DFT results

amorphous HfO2 with 6.7 F per nm², surface Hf atom (bonded to 7 O, and to F of the adsorbate; 4.5 Å below the adsorbate-free surface's top heavy atom) beside reacted F2 (split into 2 × F (on Hf)), coverage 0.84 per nm² by r²SCAN+rVV10 (remark: one small patch, and a learned potential made the glass; the surface is metastable, as it has a lower form; other products may be lower) → shortest bond length Hf-O 2.00 Å, longest bond length Hf-O 2.31 Å, bond length Hf-F (to the adsorbate) 2.34 Å